First-principles data

Mg2Pd6P (Immm) was studied in r2SCAN, where its width of the hyperbolic range of photon energy equals 0.00 eV, its chroma C* equals 6, its lightness L* equals 76, its redness a* equals 5, its yellowness b* equals 3 and its least plasma energy over polarisations equals 3.54 eV.
Zr2TaTe6 (C2/m) was studied in r2SCAN, where its width of the hyperbolic range of photon energy equals 0.20 eV, its chroma C* equals 12, its lightness L* equals 59, its redness a* equals 12, its yellowness b* equals 3 and its least plasma energy over polarisations equals 0.95 eV.
ScCu2Si2 (I4/mmm) was studied in r2SCAN, where its width of the hyperbolic range of photon energy equals 0.00 eV, its chroma C* equals 2, its lightness L* equals 77, its redness a* equals 1, its yellowness b* equals 2 and its least plasma energy over polarisations equals 4.21 eV.
InSn2Te3 (P-3m1) was studied in r2SCAN, where its width of the hyperbolic range of photon energy equals 0.00 eV, its chroma C* equals 8, its lightness L* equals 87, its redness a* equals -4, its yellowness b* equals 8 and its least plasma energy over polarisations equals 3.72 eV.
Within r2SCAN, W3Mn20C6 (R-3m) is found to have a width of the hyperbolic range of photon energy of 0.00 eV, a chroma C* of 2, a lightness L* of 80.1, a redness a* of -1, a yellowness b* of 2 and a least plasma energy over polarisations of 1.20 eV.
Within r2SCAN, YGe2 (Cmmm) is found to have a width of the hyperbolic range of photon energy of 0.00 eV, a chroma C* of 5, a lightness L* of 80, a redness a* of 2, a yellowness b* of 5 and a least plasma energy over polarisations of 2.93 eV.
Within r2SCAN+rVV10, Sb8Te3 (R-3m) is found to have a width of the hyperbolic range of photon energy of 0.00 eV, a chroma C* of 3, a lightness L* of 89, a redness a* of 0.00, a yellowness b* of -3 and a share of sunlight that a flat surface absorbs of 31 %.
Within r2SCAN, Sr2Au3Bi (Fmmm) is found to have a width of the hyperbolic range of photon energy of 0.15 eV, a chroma C* of 6, a lightness L* of 73, a redness a* of 6, a yellowness b* of 2 and a least plasma energy over polarisations of 0.81 eV.
MgZr6O12 (R-3) was studied in r2SCAN+rVV10, where its width of the hyperbolic range of photon energy equals 0.00 eV, its chroma C* equals 12, its lightness L* equals 33, its redness a* equals 8, its yellowness b* equals -9 and its least plasma energy over polarisations equals 0.82 eV.
Within r2SCAN+rVV10, Ru5Rh4 (I4/mmm) is found to have a width of the hyperbolic range of photon energy of 0.00 eV, a chroma C* of 1, a lightness L* of 91, a redness a* of -1, a yellowness b* of 1 and a least plasma energy over polarisations of 6.16 eV.
LaSc2S4 (Pnma) was studied in r2SCAN, where its width of the hyperbolic range of photon energy equals 0.00 eV, its chroma C* equals 10, its lightness L* equals 49, its redness a* equals 1, its yellowness b* equals -10 and its least plasma energy over polarisations equals 1.01 eV.
Within r2SCAN, CaAuP (P6_3/mmc) is found to have a width of the hyperbolic range of photon energy of 0.00 eV, a chroma C* of 5, a lightness L* of 74, a redness a* of -1, a yellowness b* of 5 and a share of sunlight that a flat surface absorbs of 59 %.
ScRh5 (Cmmm) was studied in r2SCAN+rVV10, where its width of the hyperbolic range of photon energy equals 0.00 eV, its chroma C* equals 2, its lightness L* equals 87, its redness a* equals 0.00, its yellowness b* equals 2 and its least plasma energy over polarisations equals 3.78 eV.
Within r2SCAN, Ti3MoGa2 (Cmmm) is found to have a width of the hyperbolic range of photon energy of 0.00 eV, a chroma C* of 2, a lightness L* of 79, a redness a* of -1, a yellowness b* of 2 and a least plasma energy over polarisations of 2.25 eV.
Pd3S (Cmcm) was studied in r2SCAN, where its width of the hyperbolic range of photon energy equals 0.00 eV, its chroma C* equals 13, its lightness L* equals 75, its redness a* equals 8, its yellowness b* equals 10 and its least plasma energy over polarisations equals 2.24 eV.
YMg2Pd5 (I4/mmm) was studied in r2SCAN, where its width of the hyperbolic range of photon energy equals 0.00 eV, its chroma C* equals 5, its lightness L* equals 76, its redness a* equals 2, its yellowness b* equals -4 and its least plasma energy over polarisations equals 4.24 eV.